According to HSE06, Rb2Na2HfTe4 [C222] has a ΔE_f of -1.1 eV/atom. According to PBEsol, LaCaNiCu [Amm2] has a ΔE_f of -0.2 eV/atom. At the mBEEF level, GaAl5Sb3As3 [No. 156] shows a ΔE_f of -0.4 eV/atom. At the LDA level, InGaAl3P5 [No. 160] shows a ΔE_f of -0.5 eV/atom. At the PBEsol level, CaCdSn [No. 186] shows a ΔE_f of -0.6 eV/atom. According to RPA@r2SCAN, Li2HOCl [No. 99] has a ΔE_f of -1.8 eV/atom. According to MS1, NbNiB [P-62m] (remark: doubtful: it includes the strain energy of another functional's geometry) has a ΔE_f of -0.5 eV/atom. At the r2SCAN level, BaSrMo2O8 [No. 119] shows a ΔE_f of -2.7 eV/atom. According to r2SCAN+D4, CdZn3S4 [No. 115] has a ΔE_f of -1.0 eV/atom. According to r2SCAN+rVV10, MgCdZnSe3 [R3m] has a ΔE_f of -1.0 eV/atom. According to r2SCAN, FrNa4Br5 [No. 71] has a ΔE_f of -1.8 eV/atom. According to PBEsol, KTlH2Br4 [I422] has a ΔE_f of -0.9 eV/atom.